[r2SCAN+rVV10 shifted to the HSE06 gap] C24H20Mn3N10O10 (space group P-1): onset of direct absorption at 1 per μm = 3.01 eV, calculated onset above band gap = 0.08 eV, onset of direct absorption at 10 per μm = 4.88 eV, direct absorption at 589 nm = 0.00 per μm, efficiency of an ideal solar cell 0.5 μm thick by direct absorption = 4.3 %